hybrid DFT (HSE06) predicts that Cd2TeO5 in C2/c has a calculated band gap of 2.25 eV.
hybrid DFT (HSE06) gives cubic GaCu₆O₈Br in Fm3̄m a calculated band gap of 0.57 eV.
hybrid DFT (HSE06) predicts that monoclinic CrLiP₂S₇ in C2 has a calculated band gap of 3.01 eV.
hybrid DFT (HSE06) gives trigonal AlNi₂Ac₃O₉ in P3̄m1 a calculated band gap of 0.00 eV.
hybrid DFT (HSE06) gives trigonal NiAgCsCl₆ in P312 a calculated band gap of 1.41 eV.
DFT (r2SCAN) predicts that monoclinic BiPd₄P in P2₁/m has a calculated band gap of 0.00 eV.
hybrid DFT (HSE06) gives trigonal YCu₃O₆H₆Cl₃ in P3̄m1 a calculated band gap of 3.97 eV.
hybrid DFT (HSE06) predicts that SrCa2SnH2 in Cmcm has a calculated band gap of 0.45 eV.